PtGaGe in F-43m, (110) surface, 10.5 Å film / WC (remark: doubtful: it includes the strain energy of another functional's geometry) / surface energy σ 1.11 J/m2
(110) tetragonal AgPdCa₄ surface in P4/mcc, tetragonal, slab thickness = 10.4 Å / HISS (remark: doubtful: it includes the strain energy of another functional's geometry) / surface energy σ 0.56 J/m2
(110) tetragonal CuBO₂ surface in I4̄2d, tetragonal, slab thickness = 15.2 Å / r²SCAN / surface energy σ 0.53 J/m2
CaAl2Te4 in P4/nbm, (100) surface, 8.0 Å film / HSE03 (remark: doubtful: it includes the strain energy of another functional's geometry) / surface energy σ 0.12 J/m2